Calculations on Al3Co3Si4 (Im-3m, cubic) with r2SCAN yield a volume of 13 Å³/atom.

Calculations on B2O5V2 (P-1, triclinic) with r2SCAN+U yield a volume of 10 Å³/atom.

With HSE06, we obtain for Al2Ga4O9 (P-3c1, trigonal) a volume of 9 Å³/atom.

Calculations on anti-ThCr2Si2-type BiGd2O2 with r2SCAN yield a volume of 21 Å³/atom.